{"formula": "amorphous GaZnO_x (Ga/Zn = 1/5)", "case": "O atom (bonded to 1 Ga and 3 Zn; 3.21 Å from the defect) at an O vacancy (charge +2; the missing O was bonded to 1 Ga and 2 Zn; nearest metals Zn at 2.0 Å, Zn at 2.7 Å, Ga at 2.7 Å, Zn at 2.8 Å and Zn at 3.0 Å)", "xc": "LAK on r²SCAN geometries", "remark": "such values missed their lab check; a learned potential made the glass; includes a lasting rearrangement of the glass", "¹⁷O quadrupolar coupling constant C_Q [MHz]": 3.68}